{"compound": "gaseous Hf(MeCp)(NMe2)", "system": "name: (dimethylamido)(methylcyclopentadienyl)hafnium", "method": "ωB97M-V//ωB97X-D3(BJ)", "remark": "a ground state's spin is unsure; spin-contaminated", "singlet–triplet splitting ΔE_ST (triplet minus singlet, no ZPE) [eV]": 0.31}